Calculated properties

Calculations on the reaction Mo((CH3)3CNH2)((CH3)3CN)N* → Mo((CH3)3CN)N* + (CH3)3CNH2* on Mo/N-terminated β-Mo2N(001) with RPBE//rev-vdW-DF2 yield an activation barrier relative to the adsorbed reactant of 0.99 eV.
Calculations on the surface reaction Al(CH3)2ClF* → Al(CH3)2F* + Cl* on the Al-terminated γ-TiAl(110) surface with rev-vdW-DF2 (remark: this method missed its lab check) yield an activation barrier relative to the adsorbed reactant of 0.47 eV.
Calculations on SiHBr3(ads) → SiBr3(ads) + H(ads) on Si-terminated tetragonal MoSi2(112) with RPBE//rev-vdW-DF2 (remark: the reactant is unbound in this method, so this means little) yield an activation barrier relative to the adsorbed reactant of 0.56 eV.
With rev-vdW-DF2, we obtain for the dissociation of adsorbed CH2CH2OH into adsorbed CH2CHOH and H on Ir(111) (remark: this method missed its lab check) an activation barrier relative to the adsorbed reactant of 0.60 eV.
Calculations on the reaction RhCl(CO)2* → Rh(CO)2* + Cl* on Rh(111) with optB88-vdW//rev-vdW-DF2 (remark: the same calculation in rev-vdW-DF2 missed its lab check) yield an activation barrier relative to the adsorbed reactant of 0.24 eV and a transition-state level on the energy profile, with the gas-phase reactant as zero of -3.30 eV.
Calculations on the surface reaction SiCl3F* → SiCl3* + F* on the Si-terminated MnP-type RhSi(011) surface (axes b < a < c) with optB88-vdW//rev-vdW-DF2 (remark: the same calculation in rev-vdW-DF2 missed its lab check; further bonds break past the saddle) yield an activation barrier relative to the adsorbed reactant of 0.90 eV and a transition-state level on the energy profile, with the gas-phase reactant as zero of 0.37 eV.
With optB88-vdW//rev-vdW-DF2, we obtain for the reaction Ni(tmeda)Cl* → NiCl* + tmeda* on Ni-terminated δ-Ni2Si(100) (axes b < a < c) (tmeda: tetramethylethylenediamine) (remark: the same calculation in rev-vdW-DF2 missed its lab check; the barrier may be far too high, as the path may not begin at the reactant's lowest pose) an activation barrier relative to the adsorbed reactant of 0.45 eV.
Calculations on the reaction Ti(N(CH3)2)Cl2* → TiCl2* + N(CH3)2* on Si-terminated C54-TiSi2(111) with RPBE//rev-vdW-DF2 yield an activation barrier relative to the adsorbed reactant of 0.46 eV.
Calculations on on Mo(110), the step Mo(cyclo-C(CHCH3)CHCHCHCHCH)(a) → Mo(a) + cyclo-C(CHCH3)CHCHCHCHCH(a) with rev-vdW-DF2 (remark: this method missed its lab check; close to its periodic image, so may depend on the cell's size) yield an activation barrier relative to the adsorbed reactant of 0.58 eV.
Calculations on the reaction Ru(C6H6)(chd)* → Ru(chd)* + C6H6* on Ru(0001) precovered with 3.8 NH per nm² (1.59 nm² cell, chd: 1,3-cyclohexadiene) with RPBE//rev-vdW-DF2 (remark: the path may rise further; only an estimate, as no saddle converged; the reactant is unbound in this method, so this means little) yield an activation barrier relative to the adsorbed reactant of 0.95 eV.
Calculations on the dissociation of adsorbed SiHN(CH3)2 into adsorbed SiN(CH3)2 and H on W(110) with RPBE//rev-vdW-DF2 (remark: the top lies below the separated reactants or products) yield an activation barrier relative to the adsorbed reactant of -0.47 eV.
Calculations on the dissociation of adsorbed OCH(O)NCHO into adsorbed OCHNCHO and O on Cu(111) with optB88-vdW//rev-vdW-DF2 (remark: the same calculation in rev-vdW-DF2 missed its lab check) yield an activation barrier relative to the adsorbed reactant of 0.28 eV.
With RPBE//rev-vdW-DF2, we obtain for the reaction HCO* → CO* + H* on Pt(111) an activation barrier relative to the adsorbed reactant of 0.33 eV.
With r2SCAN+rVV10//rev-vdW-DF2, we obtain for the decomposition HCO* → CH* + O* over Si-terminated IrSi(011), indexed with b < a < c (remark: the same calculation in rev-vdW-DF2 missed its lab check) an activation barrier relative to the adsorbed reactant of 1.46 eV.
Calculations on the reaction CHC* → C2* + H* on Si-terminated TaSi2(10-12) with r2SCAN+rVV10//rev-vdW-DF2 (remark: the same calculation in rev-vdW-DF2 missed its lab check) yield an activation barrier relative to the adsorbed reactant of 1.86 eV.
With r2SCAN+rVV10//rev-vdW-DF2, we obtain for the bond-breaking step that turns adsorbed CH3F into adsorbed CH3 plus fluorine adatom on Al/Rh-terminated RhAl(110) (remark: the same calculation in rev-vdW-DF2 missed its lab check) an activation barrier relative to the adsorbed reactant of 0.80 eV and a transition-state level on the energy profile, with the gas-phase reactant as zero of 0.49 eV.
With optB88-vdW//rev-vdW-DF2, we obtain for the bond-breaking step that turns adsorbed NH2 into adsorbed NH plus hydrogen adatom on Co/Si-terminated CoSi2(110) (remark: the same calculation in rev-vdW-DF2 missed its lab check) an activation barrier relative to the adsorbed reactant of 1.21 eV.
With r2SCAN+rVV10//rev-vdW-DF2, we obtain for the reaction SiH2I2* → SiH2I* + I* on Si-terminated PtSi(011) (axes b < a < c) precovered with 3.8 CH2CHCH2 per nm² (1.58 nm² cell) (remark: the same calculation in rev-vdW-DF2 missed its lab check on clean surfaces' barriers; the barrier may be too high, as the path starts above the reactants' lowest state) an activation barrier relative to the adsorbed reactant of 1.12 eV, an activation energy of the reverse reaction from the separately adsorbed products of 1.94 eV and a transition-state level on the energy profile, with the gas-phase reactant as zero of 0.55 eV.
Calculations on H transfer from adsorbed CH3C(O)CHC(CH2)O to the Ni/Si-terminated NiSi(010) surface (unit cell with b < a < c) to give CH2C(O)CHC(CH2)O* and H* with optB88-vdW//rev-vdW-DF2 (remark: the same calculation in rev-vdW-DF2 missed its lab check) yield an activation barrier relative to the adsorbed reactant of 0.97 eV.
With rev-vdW-DF2, we obtain for the dissociation of adsorbed SiH2Cl into adsorbed SiHCl and H on Ni(111) (remark: this method missed its lab check) an activation barrier relative to the adsorbed reactant of 0.16 eV.
Calculations on the reaction cyclo[CH(Si)CHCHCHCH]* → (Cp)* + Si* on Ru/Si-terminated CsCl-type RuSi(110) with RPBE//rev-vdW-DF2 yield an activation barrier relative to the adsorbed reactant of 0.51 eV.
Calculations on SiClN(CH3)2(a) → SiN(CH3)2(a) + Cl(a) on the Si-terminated (110) face of Mo5Si3 with rev-vdW-DF2 (remark: this method missed its lab check) yield an activation barrier relative to the adsorbed reactant of 0.51 eV.
With rev-vdW-DF2, we obtain for the bond-breaking step that turns adsorbed CH3C into adsorbed CH2C plus hydrogen adatom on Al/Sc-terminated Al3Sc(111) (remark: this method missed its lab check) an activation barrier relative to the adsorbed reactant of 0.63 eV.